First-principles data

| Crystal | Space group | Case | Theory | Remark | net reaction energy per atom removed [eV] |
|---|---|---|---|---|---|
| ZrO$_{2}$ bulk phase | P21/c | etch reaction ZrO2(s) + 4 CF3COOH(g) → Zr(CF3COO)4(g) + 2 H2O(g) | RPBE//r²SCAN+rVV10 | only r2SCAN+rVV10 has a lab check's verdict | 0.30 |
| La$_{2}$O$_{3}$ bulk phase | P-3m1 | etch reaction 1/2 La2O3(s) + 3 HCl(g) + pyridine(g) → LaCl3(py)(g) + 1.5 H2O(g) (py = pyridine) | ωB97M-V//r²SCAN+rVV10 | only r2SCAN+rVV10 has a lab check's verdict | -0.76 |